DFT results

1. orthorhombic Zr2HfN (Immm): optPBE-vdW cell volume per atom 18.2 A^3/atom
2. ferroelectric orthorhombic hafnium oxide, (100) in-plane biaxial strain of -2%: PET-OMAD-S (machine-learned potential) κ_l,avg (300 K) 11.93 W m⁻¹ K⁻¹, average lattice thermal conductivity of the isotopically pure crystal at 300 K 11.97 W m⁻¹ K⁻¹ [lab value: unstrained HfO2 (monoclinic, P21/c): thermal conductivity 1.14 W/(m K)]
3. chalcopyrite AgAlSe2 (I-42d), +1% uniaxial strain along [001]: r²SCAN lowest ω_opt(Γ) (< 0 if imaginary) 28.37 cm^-1, average ε_∞ 6.101, n_avg (long-wavelength limit, mean over directions) 2.470 [lab value: unstrained AgAlSe2 (chalcopyrite, I-42d): refractive index 2.47]
4. triclinic ZnAg2SiS2TeSe (P1): HSE formation energy per atom -0.46 eV/atom
5. cubic Ni5V (F-43m): r²SCAN average DOS within approximately ±0.2 eV of the Fermi level 0.768 states/eV per atom
6. triclinic Ga4In2NP4As (P1), (100) in-plane biaxial strain of +0.5%: GGA-PBEsol cell volume per atom 20.4 A^3/atom
7. orthorhombic Ga2In2P3As (Cmm2): DFT-LDA cell volume per atom 22.8 A^3/atom
8. rhombohedral Ta2CaBa2O8 (R-3m): SevenNet-0 (machine-learned potential) cell volume per atom 17.4 A^3/atom
9. tetragonal Cu2BaO2 (I41/amd), under +3% shear between [100] and [001]: HSE computed smallest valence-to-conduction band gap at the same k-point 2.596 eV, elastic strain energy 1.021 meV atom⁻¹, tangential stress 0.661 GPa
10. trigonal YLi2NaP2 (P-3m1): PET-OMat-S+D3(BJ) (machine-learned potential) lowest ω_opt(Γ) (< 0 if imaginary) 145.7 cm^-1
11. Pb4Se2STe (Cm): HSE computed band gap 0.92 eV
12. Ca2SF2 (P-3m1), +3% shear strain between [0001] and [1-100]: r²SCAN lowest ω_opt(Γ) (< 0 if imaginary) 152.7 cm^-1, average ε_∞ 3.175, n_avg (long-wavelength limit, mean over directions) 1.782